Mg2AuGa8 (P4/mmm) was studied in r²SCAN, where its net magnetization equals 0.00 μB/atom.
Within r²SCAN, the Be9O6N2(10-10) surface (P63/mmc, hexagonal) is found to have a surface energy γ of 1.56 J/m².